First-principles data

Within SevenNet-0 (machine-learned potential), YGaPb (P-62m) is found to have a shear modulus (Hill average) of 6.26 GPa, a Young's modulus (Hill average) of 18.09 GPa, an elastic constant C11 of 62.55 GPa, an elastic constant C12 of 53.88 GPa, an elastic constant C13 of 48.52 GPa and an elastic constant C33 of 69.90 GPa.
Within PET-OMat-S (machine-learned potential), trigonal GaAl4B7N12 (P3m1) is found to have a shear modulus (Hill average) of 163.8 GPa, a Young's modulus (Hill average) of 405.0 GPa, an elastic constant C11 of 464.0 GPa, an elastic constant C12 of 170.1 GPa, an elastic constant C13 of 91.52 GPa and an elastic constant C33 of 679.5 GPa.